DFT results

LiAlO2 [Aem2] / HSE06 / formation enthalpy: -2.76 eV per atom; vs experiment: LiAlO2 (γ, P41212): formation enthalpy = -1188.7 kJ/mol (298.15 K, solution calorimetry)
LuMoN2 [R-3m] / vdW-DF-cx (remark: doubtful: it includes the strain energy of another functional's geometry) / formation enthalpy: -1.43 eV per atom
Zr6PdSn [P3] / PET-OMAD-S (machine-learned potential) / formation enthalpy: -0.38 eV per atom
FePt3Mg2 [P4/mmm] / HSE06 / formation enthalpy: -0.78 eV per atom
C26H16Se2 [P2_1/c] / r²SCAN+D3(BJ)+SOC (remark: doubtful: it includes the strain energy of another functional's geometry) / formation enthalpy: 0.00 eV per atom
ZrMoCrN3 [Imm2] / HSE06 (remark: doubtful: it includes the strain energy of another functional's geometry) / formation enthalpy: -0.43 eV per atom
KLaHf2O6 [Amm2] / PBEsol (remark: doubtful) / formation enthalpy: -3.40 eV per atom
SrZrBiSbO8 [Cm] / PBEsol / formation enthalpy: -2.02 eV per atom
Ti2CoMg [F-43m] / BEEF-vdW (remark: doubtful) / formation enthalpy: 0.13 eV per atom
TaSeS [R3m], R3m order with 25% unlike pairs / r²SCAN+D3(BJ) / formation enthalpy: -1.09 eV per atom
BaRh3Zn2 [P6/mmm] / PBEsol / formation enthalpy: -0.27 eV per atom
In3Al3Sb2As4 [P3m1] / r²SCAN+D3(BJ) (remark: doubtful: it includes the strain energy of another functional's geometry) / formation enthalpy: -0.36 eV per atom
CdSn4S2Te3 [I4/mmm] / BEEF-vdW (remark: doubtful: it includes the strain energy of another functional's geometry) / formation enthalpy: -0.31 eV per atom
Fe3Pd5 [Cmmm], spins ferromagnetic / vdW-DF-cx (remark: doubtful: it includes the strain energy of another functional's geometry) / formation enthalpy: -0.05 eV per atom
Ba2SnO2Se2 [P2_1/m] / PBEsol / formation enthalpy: -1.86 eV per atom
AuCuGaAl [F-43m] / RPA@r²SCAN / formation enthalpy: -0.03 eV per atom
Co2Ni12CuAg [Cmmm] / SevenNet-0 (machine-learned potential) / formation enthalpy: 0.10 eV per atom
BaRh2Ge2 [I4/mmm] / PET-MAD-S 1.6 (machine-learned potential) / formation enthalpy: -0.84 eV per atom
Hf4CN2 [P1], P1 order with 75% unlike pairs / MACE-MPA-0 (machine-learned potential) / formation enthalpy: -1.35 eV per atom
Hf2PdNiSi4 [Pm] / PET-OMat-S (machine-learned potential) / formation enthalpy: -0.43 eV per atom
MgBi2O6 [P4_2/mnm] / r2SCAN / formation enthalpy: -1.42 eV per atom
CoNi3 [I4/mmm] / HSE06 (remark: doubtful: the reference from which the result counts may be unsound) / formation enthalpy: -0.10 eV per atom
C8H26Al2N4 [P-1] / HSE06 (remark: doubtful: it includes the strain energy of another functional's geometry) / formation enthalpy: -0.23 eV per atom
BaSrSnO4 [Cmcm] / HSE06 / formation enthalpy: -2.45 eV per atom